{"formula": "ordered Hf0.5Zr0.5O2", "sg": "Pc", "case": "defect pair of hafnium-site tantalum and hafnium-site lanthanum, polar orthorhombic phase, Hf and Zr in alternate (001) planes, charge 0, atom: O with 1 Ta at 1.88 Å, 1 Zr at 2.22 Å and 1 La at 2.43 Å, 1.9 Å from the defect", "xc": "r2SCAN", "O Bader charge q (ground state) [e]": -1.23, "Bader charge difference Δq of O (defective minus pristine crystal) [e]": 0.09}